Calculated properties

Formula & System & Method & Remark & Log10 of the uptake rate on Mo(110) over that on TiO2 (250 °C) \\
\hline
pair of bare Mo(110) and, as its reference, amorphous TiO$_{2}$ with 4.1 OH/nm² & initial uptake of MoO2Cl2 after the inhibitor (dimethylamino)trimethylsilane (100 Pa; a full layer wherever it stays), precursor at 10 Pa & transition-state theory on rev-vdW-DF2//r2SCAN+rVV10 (no better than guessing on published processes) & this method missed its lab check on sticking probabilities; first steps on ideal surfaces, not a film's selectivity; one patch of a glass that a learned potential made; this approach missed its lab check on selectivity; uptake on Mo(110) may be too high; uptake on TiO2 may be too low & 15.0 \\